Within r²SCAN+U, Y<sub>2</sub>NiB<sub>4</sub>O<sub>10</sub> (P2<sub>1</sub>/c, No. 14) is found to have a hydrostatic pressure coefficient of the energy gap of 10.3 meV/GPa, a computed volume deformation potential of the band gap a<sub>V</sub> of -2.13 eV, a computed logarithmic volume derivative of the minimum direct bandgap of -2.12 eV, a volume dependence of the magnetic moment, ∂ln m/∂ln V of -0.02 and a B of 208 GPa. Within DFT-r2SCAN, rhombohedral alite (tricalcium silicate) is found to have a hydrostatic pressure coefficient of the energy gap of 11.4 meV/GPa, a computed volume deformation potential of the band gap a<sub>V</sub> of -1.23 eV, a computed logarithmic volume derivative of the minimum direct bandgap of -1.23 eV and a B of 108 GPa.